First-principles data

crystal  measured  theory  formation energy [eV/atom]
zinc-blende strontium monoxide  SrO (Fm-3m): formation enthalpy -591.1 kJ/mol  LDA  -2.90